clean Cu(111), reaction [C2H3O2]* + MoCl5 → Cl* + [C2H3O2]MoCl4* at a full inhibitor layer of acetic acid (bound by AcOH → C2H3O2* + ½ H2; 6.7 per nm²), 1.48 nm² surface unit cell by r²SCAN+rVV10 (remark: an unconfirmed saddle) -> Bader charge of the reacting Cu atom at the transition state 0.22 e, Bader charge of the reacting O atom at the transition state -1.23 e, Bader charge of the reacting Mo atom at the transition state 2.01 e, Bader charge of the reacting Cl atom at the transition state -0.48 e